[r2SCAN+rVV10] a free-standing (011) film of 8 cation layers cut from polar orthorhombic (Pca21) HfO2, polar axis c, with 4 H2O taken up on each face and 1 × (H⁺ taken off on the positive face and H⁺ added on the negative face) per 37 Å² cell (remark: not checked against measurements): percentage change from bulk in the separation of cation layers 4 and 5 (labelled from the positively polarised face) = 0.7 %, percentage change from bulk in the separation of cation layers 5 and 6 (labelled from the positively polarised face) = -0.5 %, percentage change from bulk in the separation of cation layers 6 and 7 (labelled from the positively polarised face) = 1.4 %